Computed values

crystal  space group  theory  bulk modulus [GPa]
Fe2O(BO3)  P21/c  r2SCAN+U  155